Computed values

Compound  Space group  Theory  Remark  Result  observed
cubic Fr4ClBr3  #221  vdW-DF2  -  ν_H 0.316; isotropic aggregate V_P 2.055 km s⁻¹; transverse acoustic velocity v_T in polycrystalline form 1.065 km s⁻¹; Debye temperature (elastic) 94.89 K  -
orthorhombic Y2AuCu  #38  PBEsol  -  ν_H 0.405; isotropic aggregate V_P 3.570 km s⁻¹; transverse acoustic velocity v_T in polycrystalline form 1.427 km s⁻¹; Debye temperature (elastic) 171.7 K  -
cubic MgTiCu4  #216  HSE06  -  ν_H 0.317; isotropic aggregate V_P 5.210 km s⁻¹; transverse acoustic velocity v_T in polycrystalline form 2.697 km s⁻¹; Debye temperature (elastic) 373.6 K  -
orthorhombic RuPdInGa  #47  PBEsol  -  ν_H 0.350; isotropic aggregate V_P 4.885 km s⁻¹; transverse acoustic velocity v_T in polycrystalline form 2.347 km s⁻¹; Debye temperature (elastic) 316.9 K  -
cubic Y3AlO  #221  WC  -  ν_H 0.249; isotropic aggregate V_P 5.647 km s⁻¹; transverse acoustic velocity v_T in polycrystalline form 3.262 km s⁻¹; Debye temperature (elastic) 393.2 K  -
monoclinic CoPt3  #12  PBEsol  -  ν_H 0.325; isotropic aggregate V_P 4.650 km s⁻¹; transverse acoustic velocity v_T in polycrystalline form 2.366 km s⁻¹; Debye temperature (elastic) 326.8 K  -
orthorhombic Ir3Zn  #47  PBEsol  -  ν_H 0.312; isotropic aggregate V_P 4.968 km s⁻¹; transverse acoustic velocity v_T in polycrystalline form 2.594 km s⁻¹; Debye temperature (elastic) 359.7 K  -
half-Heusler TiIrSb  -  PBEsol  -  ν_H 0.327; isotropic aggregate V_P 4.999 km s⁻¹; transverse acoustic velocity v_T in polycrystalline form 2.536 km s⁻¹; Debye temperature (elastic) 317.3 K  -
orthorhombic ScAgZnSn  #47  PBEsol  -  ν_H 0.292; isotropic aggregate V_P 4.386 km s⁻¹; transverse acoustic velocity v_T in polycrystalline form 2.379 km s⁻¹; Debye temperature (elastic) 298.3 K  -
rock-salt InN  -  r2SCAN  -  ν_H 0.254; isotropic aggregate V_P 6.269 km s⁻¹; transverse acoustic velocity v_T in polycrystalline form 3.599 km s⁻¹; Debye temperature (elastic) 510.6 K  InN (P63mc): Debye temperature 660 K (calorimetric, fit over narrow temperature range, heat capacity Debye fit)
cubic Sc3InO  #221  PBEsol  -  ν_H 0.233; isotropic aggregate V_P 6.228 km s⁻¹; transverse acoustic velocity v_T in polycrystalline form 3.676 km s⁻¹; Debye temperature (elastic) 472.0 K  -
cubic MgSc3C  #221  PBEsol  -  ν_H 0.267; isotropic aggregate V_P 7.202 km s⁻¹; transverse acoustic velocity v_T in polycrystalline form 4.064 km s⁻¹; Debye temperature (elastic) 503.2 K  -
cubic Fr2MoAgI6  #225  PBEsol  -  ν_H 0.331; isotropic aggregate V_P 2.517 km s⁻¹; transverse acoustic velocity v_T in polycrystalline form 1.265 km s⁻¹; Debye temperature (elastic) 125.6 K  -
orthorhombic Mn2RuSi  #47  PBEsol  doubtful  ν_H 0.263; isotropic aggregate V_P 7.058 km s⁻¹; transverse acoustic velocity v_T in polycrystalline form 4.003 km s⁻¹; Debye temperature (elastic) 582.2 K  -
orthorhombic Fe2Co4NiPtB4  #38  PBEsol  -  ν_H 0.340; isotropic aggregate V_P 6.333 km s⁻¹; transverse acoustic velocity v_T in polycrystalline form 3.116 km s⁻¹; Debye temperature (elastic) 500.7 K  -
cubic LiYAuAl  #216  PBEsol  -  ν_H 0.280; isotropic aggregate V_P 4.501 km s⁻¹; transverse acoustic velocity v_T in polycrystalline form 2.486 km s⁻¹; Debye temperature (elastic) 314.4 K  -
cubic MoAl  #227  PBEsol  -  ν_H 0.360; isotropic aggregate V_P 6.318 km s⁻¹; transverse acoustic velocity v_T in polycrystalline form 2.954 km s⁻¹; Debye temperature (elastic) 403.9 K  -
tetragonal Na2AsH  #107  PBEsol  doubtful: two programs disagree under PBEsol  ν_H 0.273; transverse acoustic velocity v_T in polycrystalline form 2.136 km s⁻¹  -
monoclinic Pt2Pd2Co3Ni  #12  PBEsol  -  ν_H 0.300; isotropic aggregate V_P 5.248 km s⁻¹; transverse acoustic velocity v_T in polycrystalline form 2.806 km s⁻¹; Debye temperature (elastic) 398.9 K  -
half-Heusler LiZnAs  -  LDA  -  ν_H 0.211; isotropic aggregate V_P 5.098 km s⁻¹; transverse acoustic velocity v_T in polycrystalline form 3.086 km s⁻¹; Debye temperature (elastic) 400.1 K  -
cubic La3GaC  #221  HSE06  -  ν_H 0.212; isotropic aggregate V_P 4.424 km s⁻¹; transverse acoustic velocity v_T in polycrystalline form 2.675 km s⁻¹; Debye temperature (elastic) 289.6 K  -
Pt6ZnSb  Fm-3m  SG4  -  ν_H 0.366; isotropic aggregate V_P 4.274 km s⁻¹; transverse acoustic velocity v_T in polycrystalline form 1.966 km s⁻¹; Debye temperature (elastic) 265.5 K  -
SrCaAuAs  F-43m  LDA  -  ν_H 0.273; isotropic aggregate V_P 3.784 km s⁻¹; transverse acoustic velocity v_T in polycrystalline form 2.114 km s⁻¹; Debye temperature (elastic) 244.1 K  -
MgGaBi  F-43m  WC  -  ν_H 0.417  -